Simulation summary

| Crystal | Space group | Case | Method | Remark | Result |
|---|---|---|---|---|---|
| c-BAs | - | boron-site chromium, q = +1, S = 2/2, without phonon–carrier scattering, n_def = 1×10²⁰ cm⁻³ | r2SCAN + T-matrix and Boltzmann transport | this method missed its lab check on dopants that give free carriers; leaves out scattering by the defect's spin or reorientation | lattice thermal conductivity (T = 300 K, boundary mean free path Λb = 20 nm) 17.2 W/m-K; lattice thermal conductivity (T = 300 K, boundary mean free path Λb = 100 nm) 41.5 W/m-K; lattice thermal conductivity (T = 300 K, boundary mean free path Λb = 1000 nm) 73.4 W/m-K |
| wurtzite GaN | P63mc | S on N's site, charge +1, no free-carrier scattering, 1e20 defects/cm³, averaged over directions | PBEsol (partly with r2SCAN force constants) + T-matrix and Boltzmann transport | the same calculation in r2SCAN missed its lab check on dopants that give free carriers; the defect's scattering is probably a little low | lattice thermal conductivity (T = 300 K, boundary mean free path Λb = 20 nm) 16.8 W/m-K; lattice thermal conductivity (T = 300 K, boundary mean free path Λb = 100 nm) 39.7 W/m-K; lattice thermal conductivity (T = 300 K, boundary mean free path Λb = 1000 nm) 84.2 W/m-K |
| 3C-SiC | F-43m | silicon-site strontium, q = +2, S = 2/2, without phonon–carrier scattering, n_def = 1×10²⁰ cm⁻³ | r2SCAN + T-matrix and Boltzmann transport | this method missed its lab check on dopants that give free carriers; the defect's scattering is probably a little low; leaves out scattering by the defect's spin or reorientation; may not be converged in the phonon mesh | LTC at 300 K with the defect modelled solely by changes in interatomic force constants 199 W/m-K |
| c-BN | - | interstitial arsenic, 1E20 defects/cc, defect charge -1, free-carrier scattering off | r2SCAN + T-matrix and Boltzmann transport | this method missed its lab check on dopants that give free carriers; the defect's scattering is probably a little low | κL (300 K, massless defect, IFC perturbation only) 370 W/m-K |
| zinc-blende GeSi | - | germanium-site platinum, modeled as ordered, uncharged defects at 1E20/cm³ | r2SCAN + T-matrix and Boltzmann transport | this method missed its lab check; rough, as its electronic state depends on the k-points; the real, disordered material conducts heat much less well; rough, as an atom is too loosely held to be harmonic | κL (300 K, defect mass perturbation only) 46.5 W/m-K; LTC at 300 K with the defect modelled solely by changes in interatomic force constants 25.8 W/m-K |
| β-Si3N4 | P63/m | nitrogen-site oxygen, N 2c site on the threefold axis, +1 charge state, free-carrier scattering neglected, defect concentration 1 × 10²⁰ cm⁻³, directionally averaged | HSE06 (partly with r2SCAN force constants) + T-matrix and Boltzmann transport | the same calculation in r2SCAN missed its lab check on dopants that give free carriers; this method makes the pure crystal's conductivity far too high | κL (300 K, defect mass perturbation only) 203 W/m-K |
| wurtzite AlN | - | interstitial magnesium, direction-averaged, q = +2, n_def = 1e20 cm⁻³, carrier-phonon scattering not included | PBEsol (partly with r2SCAN force constants) + T-matrix and Boltzmann transport | the same calculation in r2SCAN missed its lab check on dopants that give free carriers; the defect's scattering is probably a little low | κL (300 K, massless defect, IFC perturbation only) 174 W/m-K |
| B1 MgO | - | oxygen-site nitrogen, q = +1, S = 2/2, without phonon–carrier scattering, n_def = 1×10²⁰ cm⁻³ | r2SCAN + T-matrix and Boltzmann transport | this method missed its lab check on dopants that give free carriers; the defect's scattering is probably a little low; leaves out scattering by the defect's spin or reorientation | lattice thermal conductivity (T = 300 K, boundary mean free path Λb = 20 nm) 16.6 W/m-K; lattice thermal conductivity (T = 300 K, boundary mean free path Λb = 100 nm) 25.3 W/m-K; lattice thermal conductivity (T = 300 K, boundary mean free path Λb = 1000 nm) 33.2 W/m-K |
| zinc-blende AlAs | F-43m | arsenic-site oxygen, 1E20 defects/cm3 of charge +1, O relaxes away from the ideal site, phonon scattering by carriers not included | HSE06 (partly with r2SCAN force constants) + T-matrix and Boltzmann transport | the same calculation in r2SCAN missed its lab check on dopants that give free carriers | κL (300 K, defect mass perturbation only) 60.0 W/m-K |
| rhombohedral ZnInGaO4 | R3m | indium-site sodium, ordered approximant, 1e20 defects/cc, each with charge -2, excl. free-carrier scattering, directional avg. | PBEsol (partly with r2SCAN force constants) + T-matrix and Boltzmann transport | the same calculation in r2SCAN missed its lab check on dopants that give free carriers; the change in the bonds probably reaches beyond the atoms calculated; the real, disordered material conducts heat much less well | κL (300 K, defect mass perturbation only) 21.6 W/m-K |
| corundum-type Ga2O3 | - | interstitial iron, q = +2, S = 4/2, without phonon–carrier scattering, n_def = 1×10²⁰ cm⁻³ | r2SCAN + T-matrix and Boltzmann transport | this method missed its lab check on dopants that give free carriers; the defect's scattering is probably a little low; leaves out scattering by the defect's spin or reorientation | phonon thermal conductivity normal to the c-axis at 300 K 12.1 W/m-K; lattice contribution to the thermal conductivity in the c direction at 300 K 13.1 W/m-K |
| zinc-blende GaAs | - | arsenic-site hydrogen, 1×10²⁰ cm⁻³ neutral defects, hydrogen relaxed off-site into a vacancy–interstitial-like configuration | r2SCAN + T-matrix and Boltzmann transport | this method missed its lab check; rough, as an atom is too loosely held to be harmonic | κL (300 K, defect mass perturbation only) 34.8 W/m-K; LTC at 300 K with the defect modelled solely by changes in interatomic force constants 12.2 W/m-K |